## trigonal V2N in P-31m, Si dissolved, rich limits set by the pure elements or spontaneous vacancies, ignoring other compounds
RPBE on r2SCAN geometries results
remark: the same calculation in r2SCAN missed its lab check
equilibrium activation energy Q for diffusion via V vacancies in the V-rich limit, measured from its lowest-energy site: 4.71 eV
equilibrium activation energy for diffusion by the V vacancy mechanism, relative to its most stable site (N-rich limit): 3.20 eV